[DFT-HSE06] diamond cubic Si (Fd-3m), Au on Si's site next to interstitial O, charge 0, spin 1/2, about Cs symmetry, nucleus: Au with 4 Si at 2.37 to 2.43 Å, part of the defect, 2.42 Å from the atom with the most spin (remark: transition-metal guests' couplings missed their lab check): principal ¹⁹⁷Au hyperfine value (smallest in size) = -14.3 MHz, principal ¹⁹⁷Au hyperfine value (middle in size) = -70.6 MHz, principal ¹⁹⁷Au hyperfine value (largest in size) = -76.6 MHz, core-polarization part of the isotropic ¹⁹⁷Au hyperfine coupling = -2.88 MHz